DFT results

cubic Y2O3, Gd replacing Y, 24d site, coordinated by 6 O at 2.28 Å on average, elemental reservoirs by r2SCAN with HSE06 band edges (remark: the guest's 4f shell is frozen; not checked against measurements) -> E_form (E_F at midgap) 0.33 eV, ground-state defect charge for E_F − E_V = E_g/2 0.00 e
the aqueous equilibrium [MoO3(OH)]⁻ + C2H4O3 ⇌ [MoO2(C2H2O3)(OH)(H2O)]⁻, ligand, in any protonation state: glycolate by ωB97M-V/SMD//B3LYP-D4 with 12 explicit outer waters (remark: not checked against measurements, and ωB97M-V/SMD's mean absolute error on binding constants is 1.8 log units) -> log10(K_eq) at T = 25 °C 5.7, Δ_rG° at 25 °C -32.5 kJ mol⁻¹